SrPtH4 (Immm), [001], [100] shear strain component = +1.12% by revTPSS => harmonic mean of the directional hole effective masses 0.480 m₀, total energy per atom referenced to zero strain 0.062 meV/atom, shearing stress (τ) 0.158 GPa
C18H8Se4 (P21/c), in the C18H8S4 lattice by rVV10 => harmonic mean of the directional hole effective masses 0.946 m₀
cadmium monosulfide (CdS) (P63mc) by GLLB-SC => harmonic mean of the directional hole effective masses 0.408 m₀ [experiment: CdS (wurtzite, zincblende): hole mass = 0.8 m_e (300 K)]
C12H14Cl2P2O8 (P-1) by mTASK (remark: doubtful) => harmonic mean of the directional hole effective masses 3.728 m₀
BaPdS2 (Cmcm), -3% biaxial strain in the (001) plane by DFT (LDA) (remark: doubtful) => harmonic mean of the directional hole effective masses 0.996 m₀
CaAg2SnSe4 (I-42m) by DFT (PBEsol) (remark: doubtful) => harmonic mean of the directional hole effective masses 0.283 m₀
C6H12N2PdS4 (P-1), under 3 GPa by r²SCAN+rVV10 => harmonic mean of the directional hole effective masses 2.213 m₀
HfTi3Si2C6 (P3m1), +1.6% uniaxial strain along [11-20] by DFT (r2SCAN) => harmonic mean of the directional hole effective masses 2.254 m₀
Li2Ba2SbBi (P-6m2), [0001], [11-20] shear strain component = +1.5% by DFT (LDA) => harmonic mean of the directional hole effective masses 0.173 m₀
Ba2YLuAu2Te6 (C2/m) by DFT (PBEsol) => harmonic mean of the directional hole effective masses 0.242 m₀
cesium hexafluorobromate(V) (CsBrF6) (R-3m), [0001] axis strained uniaxially by -1.5% by hybrid DFT (HSE06) (remark: doubtful) => harmonic mean of the directional hole effective masses 6.582 m₀
FrKNaSb (P-3m1) by LAK (remark: doubtful) => harmonic mean of the directional hole effective masses 0.884 m₀
Al5N3As2 (C2) by r²SCAN+D3(BJ)-ATM+SOC (remark: doubtful) => harmonic mean of the directional hole effective masses 1.377 m₀
rock-salt BaO (Fm-3m), +1.5% shear strain between [001] and [110] by sX-LDA (remark: doubtful) => harmonic mean of the directional hole effective masses 0.905 m₀
GaAl7Sb2As6 (Pm) by LAK => harmonic mean of the directional hole effective masses 0.255 m₀
Zn2PN3 (Cmc21) by DFT (r2SCAN) => harmonic mean of the directional hole effective masses 0.847 m₀
Zr2PdS6 (P-1) by MS-B86bl (remark: doubtful) => harmonic mean of the directional hole effective masses 1.757 m₀
P2Te2S (R-3m) by r²SCAN+D3(BJ) => harmonic mean of the directional hole effective masses 0.249 m₀
Y3GaO6 (Cmc21), [100] axis strained uniaxially by +1.6% by hybrid DFT (HSE06) (remark: doubtful) => harmonic mean of the directional hole effective masses 1.785 m₀
ScAg3As2O8 (C2/m), +1.6% biaxial strain in the (100) plane by DFT (PBEsol) (remark: doubtful) => harmonic mean of the directional hole effective masses 3.051 m₀
Ga2BPAs2 (Imm2), (001) plane strained biaxially by +2% by TASK => harmonic mean of the directional hole effective masses 0.194 m₀
Sr2SeI2 (R-3m) by LDA (VWN) => harmonic mean of the directional hole effective masses 0.745 m₀
Ge2SSe3 (Cm) by r²SCAN+D3(BJ) => harmonic mean of the directional hole effective masses 1.574 m₀
trifluorophosphine sulfide (PSF3) (Pmn21), under 8 GPa by r²SCAN+D3(BJ) => harmonic mean of the directional hole effective masses 1.348 m₀